First-principles data

| Crystal | System | Method | Remark | Result |
|---|---|---|---|---|
| amorphous ternary oxide containing gallium and zinc in a mole ratio of 1 to 2 | Zn atom (neighbours O at 1.91, 1.91 and 2.03 Å; H at 1.71 Å; nearest metal Zn at 2.61 Å; 1.71 Å from the defect) at an O vacancy holding two H (charge 0; as two H on metals; the missing O was bonded to 1 Ga and 3 Zn; nearest metals Zn at 1.6 Å, Ga at 1.9 Å, Zn at 1.9 Å, Zn at 3.0 Å and Zn at 3.2 Å) | LAK on r2SCAN geometries | such values missed their lab check; a learned potential made the glass | ⁶⁷Zn quadrupolar coupling constant C_Q 21.2 MHz; η (EFG) 0.40 |
| amorphous InGaZnO4 of low density (4.75 g/cm³) | Zn atom (bonded to 4 O at 1.90 to 2.21 Å), defect-free, quenched sample 2 | r2SCAN with semicore states | such values missed their lab check; a learned potential made the glass | ⁶⁷Zn quadrupolar coupling constant C_Q 37.7 MHz |
| amorphous oxide with a metal composition of In:Ga:Zn = 2:1:1 | Zn atom (bonded to 6 O; to 4 O without the defect; 3.79 Å from the defect) at an O vacancy (charge +2; the missing O was bonded to 3 In and 1 Zn; nearest metals In at 2.4 Å, Zn at 2.5 Å, In at 2.6 Å, In at 2.6 Å and In at 3.4 Å) | r²SCAN | such values missed their lab check; a learned potential made the glass | ⁶⁷Zn quadrupolar coupling constant C_Q 17.2 MHz; η (EFG) 0.65 |
| amorphous ternary oxide containing indium and zinc in a mole ratio of 1 to 1 | Zn atom (bonded to 4 O at 1.98 to 2.00 Å), defect-free, melt-quenched sample 2 | r²SCAN | such values missed their lab check; a learned potential made the glass | ⁶⁷Zn quadrupolar coupling constant C_Q -8.5 MHz; η (EFG) 0.59 |
| amorphous ternary oxide containing indium and zinc in a mole ratio of 1 to 2 | Zn atom (neighbours O at 1.92, 1.97 and 2.00 Å; H at 1.75 Å; nearest metal In at 2.78 Å; 1.75 Å from the defect) at an O vacancy holding one H (charge +1; as H on metal; the missing O was bonded to 2 In and 2 Zn; nearest metals Zn at 2.0 Å, Zn at 2.1 Å, In at 2.1 Å, In at 2.4 Å and Zn at 3.4 Å) | r²SCAN | such values missed their lab check; a learned potential made the glass | ⁶⁷Zn quadrupolar coupling constant C_Q 25.8 MHz; η (EFG) 0.74 |
| amorphous ternary oxide containing gallium and zinc in a mole ratio of 1 to 5 | Zn atom (bonded to 4 O at 1.88 to 2.08 Å), defect-free, melt-quenched sample 2 | r2SCAN with semicore states | such values missed their lab check; a learned potential made the glass | ⁶⁷Zn quadrupolar coupling constant C_Q 31.5 MHz |
| amorphous oxide with a metal composition of In:Ga:Zn = 1:1:2 | Zn atom (bonded to 6 O at 2.04 to 2.25 Å), defect-free, melt-quenched sample 3 | HSE06 on r2SCAN geometries | such values missed their lab check; a learned potential made the glass | ⁶⁷Zn quadrupolar coupling constant C_Q 8.8 MHz |
| amorphous In-Ga-Zn oxide (In:Ga:Zn = 5:1:3) | Zn atom (bonded to 5 O; 2.30 Å from the defect) at interstitial H (charge +1; as a hydroxyl; nearest metals Zn at 2.3 Å, In at 2.6 Å, In at 2.7 Å, In at 2.8 Å and In at 2.9 Å) | r²SCAN | such values missed their lab check; a learned potential made the glass | ⁶⁷Zn quadrupolar coupling constant C_Q 17.6 MHz; η (EFG) 0.11 |